formula & case & functional & remark & W character at the bottom of the conduction band [%] & conduction-band-edge spin splitting ΔEc (minority − majority) [eV] \\
\hline
Zn2SnO4 (P4122) doped with 1.5×10^21 cm^-3 W on Sn sites (12.5% substitution) & neutral dopants arranged periodically, fixed undoped r2SCAN cell, without spin-orbit interaction & TASK on r2SCAN geometries & not checked against measurements & 4.3 & 0.028 \\